First-principles data

BaMg₃ (space group #194), (0001)-oriented surface, 8.0 Å thin film
functional: optPBE-vdW
electron work function: 2.68 eV